Task: estimate the HSE06 result for Cd_Si in diamond cubic silicon (Fd-3m, no. 227) (charge +1, spin 3/2, about Td symmetry, nucleus: Si with 4 Si at 2.33 to 2.36 Å, 3.89 Å from the atom with the most spin, mean of 12 alike).
Answer: ∫(ρ↑ − ρ↓) dV over the atom's Voronoi cell 0.033 electrons, p-orbital spin population in the atom's PAW sphere 0.011 electrons and integrated d spin density inside the atomic PAW sphere 0.004 electrons

Task: estimate the HSE06 result for the P_Si–Cᵢ pair in 4H-silicon carbide (P6₃mc, no. 186) (4H polytype, charge +1, spin 1, on the hexagonal site of Si, about Cs symmetry, nucleus: Si with 4 C at 1.79 to 1.88 Å, 1.79 Å from the atom with the most spin, mean of 2 alike).
Answer: ∫(ρ↑ − ρ↓) dV over the atom's Voronoi cell 0.048 electrons, net s-electron spin within the atom's projector augmented-wave sphere 0.007 electrons, p-orbital spin population in the atom's PAW sphere 0.017 electrons and integrated d spin density inside the atomic PAW sphere 0.017 electrons